Simulation summary

Q: What does rev-vdW-DF2 give for solid Cr(py)(CO)3 (molecular crystal, space group P21/c, 4 formula units per primitive cell) (remark: this method missed its lab check on differences between like compounds; this functional's sublimation energies depend on the pseudopotentials)?
A: The static sublimation energy (no vibrations) is 100.5 kJ/mol, the sublimation enthalpy at 298 K is 94.1 kJ/mol, the energy to separate the crystal into unrelaxed molecules is 102.5 kJ/mol and the energy change of a free molecule on relaxing from its shape in the crystal is -2.0 kJ/mol.

Task: estimate the r2SCAN-D4//rev-vdW-DF2 result for solid Sn(C8H16NS2)2(C6H5)2 (C8H16NS2 has SMILES CCCCCCN(C)C(=S)[S-], C6H5 has SMILES [c-]1ccccc1) (molecular crystal, space group C2/c, 6 formula units per primitive cell) (remark: the same calculation in rev-vdW-DF2 missed its lab check on differences between like compounds).
Answer: static sublimation energy (no vibrations) 206.5 kJ/mol, sublimation enthalpy at 298 K (estimated as the static energy minus 2RT) 201.5 kJ/mol and D4 dispersion part of the static sublimation energy 131.8 kJ/mol

Task: estimate the r2SCAN+rVV10//rev-vdW-DF2 result for solid Ru(C11H19Si)2 (C11H19Si has SMILES CC1(C)C=C[C-]([Si](C)(C)C)C=C1) (molecular crystal, space group P21/c, 8 formula units per primitive cell, hypothetical packing copied from the Fe analogue) (remark: the same calculation in rev-vdW-DF2 missed its lab check on differences between like compounds).
Answer: static sublimation energy (no vibrations) 118.8 kJ/mol and sublimation enthalpy at 298 K (estimated as the static energy minus 2RT) 113.9 kJ/mol

Q: What does r2SCAN+rVV10//rev-vdW-DF2 give for solid FeTi2(OiPr)9Cl (molecular crystal, space group P-1, 2 formula units per primitive cell, an ordered model of a disordered crystal) (remark: the same calculation in rev-vdW-DF2 missed its lab check on differences between like compounds)?
A: The static sublimation energy (no vibrations) is 178.0 kJ/mol and the sublimation enthalpy at 298 K (estimated as the static energy minus 2RT) is 173.0 kJ/mol.

Task: estimate the r2SCAN+rVV10//rev-vdW-DF2 result for solid Ni(tBu-dad)2 (molecular crystal, space group P21/c) (remark: the same calculation in rev-vdW-DF2 missed its lab check on differences between like compounds).
Answer: static sublimation energy (no vibrations) 132.5 kJ/mol and sublimation enthalpy at 298 K 129.7 kJ/mol

Q: What does r2SCAN-D4//rev-vdW-DF2 give for the sublimation Mg2(NiPr2)2(tBu)2(s) → Mg2(NiPr2)2(tBu)2(g) (molecular crystal, space group P21/c, 4 formula units per primitive cell) (remark: the same calculation in rev-vdW-DF2 missed its lab check on differences between like compounds)?
A: The static sublimation energy (no vibrations) is 119.4 kJ/mol, the sublimation enthalpy at 298 K (estimated as the static energy minus 2RT) is 114.5 kJ/mol and the D4 dispersion part of the static sublimation energy is 80.4 kJ/mol.

Task: estimate the r2SCAN-D4//rev-vdW-DF2 result for the sublimation Li2(hmds)2(C5H10O)2(s) → Li2(hmds)2(C5H10O)2(g) (C5H10O has SMILES C1CCOCC1) (molecular crystal, space group P21/c, 4 formula units per primitive cell) (remark: the same calculation in rev-vdW-DF2 missed its lab check on differences between like compounds).
Answer: static sublimation energy (no vibrations) 131.2 kJ/mol, sublimation enthalpy at 298 K (estimated as the static energy minus 2RT) 126.2 kJ/mol and D4 dispersion part of the static sublimation energy 100.5 kJ/mol

Q: What does r2SCAN-D4//rev-vdW-DF2 give for solid Y(thd)3(C7H10N2) (C7H10N2 has SMILES CN(C)c1ccncc1) (molecular crystal, space group P21, 2 formula units per primitive cell, hypothetical packing copied from the Tb analogue) (remark: the same calculation in rev-vdW-DF2 missed its lab check on differences between like compounds)?
A: The static sublimation energy (no vibrations) is 187.2 kJ/mol, the sublimation enthalpy at 298 K (estimated as the static energy minus 2RT) is 182.3 kJ/mol and the D4 dispersion part of the static sublimation energy is 141.6 kJ/mol.

Task: estimate the PBE0-D4//rev-vdW-DF2 result for solid Ti(C16H29Si)(C7H7) (C16H29Si has SMILES Cc1c(C(C)C)c(C(C)C)c(C)[c-]1[Si](C)(C)C, C7H7 has SMILES C1=CC=C[CH-]C=C1) (molecular crystal, space group Cmce, 4 formula units per primitive cell, hypothetical packing copied from the Zr analogue) (remark: the same calculation in rev-vdW-DF2 missed its lab check on differences between like compounds).
Answer: static sublimation energy (no vibrations) 107.0 kJ/mol, sublimation enthalpy at 298 K (estimated as the static energy minus 2RT) 102.1 kJ/mol and D4 dispersion part of the static sublimation energy 135.4 kJ/mol

Task: estimate the PBE0-D4//rev-vdW-DF2 result for the sublimation Cu2(C6H6F9O3P)4(O2CCF3)2(s) → Cu2(C6H6F9O3P)4(O2CCF3)2(g) (C6H6F9O3P has SMILES FC(F)(F)COP(OCC(F)(F)F)OCC(F)(F)F) (molecular crystal, space group P21/c, 2 formula units per primitive cell, an ordered model of a disordered crystal) (remark: the same calculation in rev-vdW-DF2 missed its lab check on differences between like compounds).
Answer: static sublimation energy (no vibrations) 187.9 kJ/mol, sublimation enthalpy at 298 K 182.1 kJ/mol and D4 dispersion part of the static sublimation energy 196.5 kJ/mol

Q: What does r2SCAN+rVV10//rev-vdW-DF2 give for solid Lu(C11H24N3)(C5H5)2 (C11H24N3 has SMILES CC(C)[N-]C(=NC(C)(C)C)NC(C)C) (molecular crystal, space group Pbca, 8 formula units per primitive cell, hypothetical packing copied from the Yb analogue) (remark: the same calculation in rev-vdW-DF2 missed its lab check on differences between like compounds)?
A: The static sublimation energy (no vibrations) is 143.5 kJ/mol and the sublimation enthalpy at 298 K (estimated as the static energy minus 2RT) is 138.5 kJ/mol.

Task: estimate the r2SCAN+rVV10//rev-vdW-DF2 result for solid La(C9H19N2)(C5Me5)2 (C9H19N2 has SMILES CCC(=NC(C)C)[N-]C(C)C) (molecular crystal, space group P21/c, 4 formula units per primitive cell, hypothetical packing copied from the Y analogue) (remark: the same calculation in rev-vdW-DF2 missed its lab check on differences between like compounds).
Answer: static sublimation energy (no vibrations) 155.8 kJ/mol and sublimation enthalpy at 298 K (estimated as the static energy minus 2RT) 150.8 kJ/mol

Task: estimate the PBE0-D4//rev-vdW-DF2 result for solid Sc(C5H4SiMe3)3 (C5H4SiMe3 has SMILES C[Si](C)(C)c1cc[cH-]c1) (molecular crystal, space group Pbca, 8 formula units per primitive cell, hypothetical packing copied from the Lu analogue) (remark: the same calculation in rev-vdW-DF2 missed its lab check on differences between like compounds).
Answer: static sublimation energy (no vibrations) 127.7 kJ/mol, sublimation enthalpy at 298 K (estimated as the static energy minus 2RT) 122.7 kJ/mol and D4 dispersion part of the static sublimation energy 155.8 kJ/mol

Q: What does r2SCAN-D4//rev-vdW-DF2 give for the sublimation 1/2 Al2(C17H32N3)2(OMe)2(Me)2(s) → AlC19H38N3O(g) (C17H32N3 has SMILES CCN(CC)C(=NC1CCCCC1)[N-]C1CCCCC1) (molecular crystal, space group C2/c, 2 formula units per primitive cell) (remark: the same calculation in rev-vdW-DF2 missed its lab check on differences between like compounds)?
A: The static sublimation energy (no vibrations) is 169.7 kJ/mol and the sublimation enthalpy at 298 K is 166.1 kJ/mol.

Task: estimate the r2SCAN-D4//rev-vdW-DF2 result for the sublimation In2(C12H27O4Si)2(Me)4(s) → In2(C12H27O4Si)2(Me)4(g) (C12H27O4Si has SMILES CC(C)(C)O[Si]([O-])(OC(C)(C)C)OC(C)(C)C) (molecular crystal, space group Pnn2, 2 formula units per primitive cell, hypothetical packing copied from the Al analogue) (remark: the same calculation in rev-vdW-DF2 missed its lab check on differences between like compounds; the real compound may be bridged, and far less volatile).
Answer: static sublimation energy (no vibrations) 137.3 kJ/mol, sublimation enthalpy at 298 K (estimated as the static energy minus 2RT) 132.4 kJ/mol and D4 dispersion part of the static sublimation energy 109.2 kJ/mol

Task: estimate the r2SCAN+rVV10//rev-vdW-DF2 result for the sublimation Ga2(C2H6NO)2(Et)4(s) → Ga2(C2H6NO)2(Et)4(g) (C2H6NO has SMILES NCC[O-]) (molecular crystal, space group P21/c, 2 formula units per primitive cell, hypothetical packing copied from the Al analogue) (remark: the same calculation in rev-vdW-DF2 missed its lab check on differences between like compounds; the molecule's bonding changes as it leaves the crystal).
Answer: static sublimation energy (no vibrations) 133.5 kJ/mol and sublimation enthalpy at 298 K 129.2 kJ/mol

Task: estimate the rev-vdW-DF2 result for solid Mg(C14H29OSi2)2 (C14H29OSi2 has SMILES C[Si](C)(C)[CH-]C=C(CC1CCCO1)[Si](C)(C)C) (molecular crystal, space group Pccn, 4 formula units per primitive cell) (remark: this method missed its lab check on differences between like compounds; this functional's sublimation energies depend on the pseudopotentials).
Answer: static sublimation energy (no vibrations) 175.1 kJ/mol, sublimation enthalpy at 298 K (estimated as the static energy minus 2RT) 170.1 kJ/mol, energy to separate the crystal into unrelaxed molecules 191.3 kJ/mol and energy change of a free molecule on relaxing from its shape in the crystal -16.2 kJ/mol

Q: What does r2SCAN+rVV10//rev-vdW-DF2 give for solid Fe(C5H6ClO2)3 (C5H6ClO2 has SMILES CC(=O)C(Cl)=C(C)[O-]) (molecular crystal, space group C2/c, 2 formula units per primitive cell) (remark: the same calculation in rev-vdW-DF2 missed its lab check on differences between like compounds)?
A: The static sublimation energy (no vibrations) is 161.3 kJ/mol and the sublimation enthalpy at 298 K (estimated as the static energy minus 2RT) is 156.3 kJ/mol.

Q: What does rev-vdW-DF2 give for solid Cr(C15H22)(CO)3 (C15H22 has SMILES Cc1ccc2c(c1)C(C)(C)CCCC2C) (molecular crystal, space group P212121, 4 formula units per primitive cell) (remark: this method missed its lab check on differences between like compounds; this functional's sublimation energies depend on the pseudopotentials)?
A: The static sublimation energy (no vibrations) is 125.9 kJ/mol, the sublimation enthalpy at 298 K (estimated as the static energy minus 2RT) is 121.0 kJ/mol, the energy to separate the crystal into unrelaxed molecules is 129.5 kJ/mol and the energy change of a free molecule on relaxing from its shape in the crystal is -3.6 kJ/mol.

Task: estimate the rev-vdW-DF2 result for the sublimation 1/2 Er2(C2H12B2N)6(s) → ErB6C6H36N3(g) (C2H12B2N has SMILES [BH3-][N+]([BH3-])(C)C) (molecular crystal, space group Pna21, 4 formula units per primitive cell, an ordered model of a disordered crystal) (remark: this method missed its lab check on differences between like compounds; this functional's sublimation energies depend on the pseudopotentials).
Answer: static sublimation energy (no vibrations) 122.6 kJ/mol and sublimation enthalpy at 298 K (estimated as the static energy minus 2RT) 117.7 kJ/mol

Q: What does r2SCAN-D4//rev-vdW-DF2 give for solid Fe(C17H29)(C17H23) (C17H29 has SMILES CC(C)(C)c1cc(C(C)(C)C)[c-](C(C)(C)C)c1, C17H23 has SMILES CC(C)(C)c1c[c-](C(C)(C)C)c2ccccc12) (molecular crystal, space group P21/c, 4 formula units per primitive cell) (remark: the same calculation in rev-vdW-DF2 missed its lab check on differences between like compounds)?
A: The static sublimation energy (no vibrations) is 126.2 kJ/mol, the sublimation enthalpy at 298 K (estimated as the static energy minus 2RT) is 121.2 kJ/mol and the D4 dispersion part of the static sublimation energy is 97.0 kJ/mol.

Q: What does r2SCAN-D4//rev-vdW-DF2 give for the sublimation 1/2 Ga2(C7H16NO2)2(Me)4(s) → GaC9H22NO2(g) (C7H16NO2 has SMILES COCCNCC(C)(C)[O-]) (molecular crystal, space group P-1, 2 formula units per primitive cell, hypothetical packing copied from the Al analogue) (remark: the same calculation in rev-vdW-DF2 missed its lab check on differences between like compounds)?
A: The static sublimation energy (no vibrations) is 116.5 kJ/mol and the sublimation enthalpy at 298 K (estimated as the static energy minus 2RT) is 111.6 kJ/mol.

Task: estimate the PBE0-D4//rev-vdW-DF2 result for solid Cr(C7H8)(C7H5N) (C7H8 has SMILES Cc1ccccc1, C7H5N has SMILES N#Cc1ccccc1) (molecular crystal, space group Pbca, 8 formula units per primitive cell) (remark: the same calculation in rev-vdW-DF2 missed its lab check on differences between like compounds).
Answer: static sublimation energy (no vibrations) 100.9 kJ/mol, sublimation enthalpy at 298 K 95.3 kJ/mol and D4 dispersion part of the static sublimation energy 101.7 kJ/mol